DFT results

| Formula | Symmetry | Theory | Result | measured |
|---|---|---|---|---|
| Zr5Sb4 | P6_3/mcm | r2SCAN+rVV10 | signed spin polarisation of the current (majority +, minority −) 0.0 %; r.m.s. velocity on the Fermi surface 3.20 10⁵ m/s; lowest Drude plasma frequency in any crystal direction 2.50 eV; resistivity × mean free path (ρλ) 19.5 10⁻¹⁶ Ω m²; best-axis ρλ product 13.0 10⁻¹⁶ Ω m²; ρλ along the worst axis 26.0 10⁻¹⁶ Ω m² | - |
| ordered Na0.5Li1.5S | P4/nmm | r2SCAN+rVV10 | formation enthalpy -1.46 eV atom⁻¹ | - |
| CaLa2H4O2 | Imm2 | r²SCAN | mass per unit volume 4.40 g cm⁻³; cohesive energy (E_coh) 4.58 eV atom⁻¹ | - |
| BaIBr (barium bromoiodide) | P4/nmm | r²SCAN | mass per unit volume 4.88 g cm⁻³; formation energy ΔE_cp relative to the most competing phases 30 meV/atom; cohesive energy (E_coh) 3.87 eV atom⁻¹ | BaIBr (Pnma): density 5.2 g/cm³ (single crystal, Eu-doped) |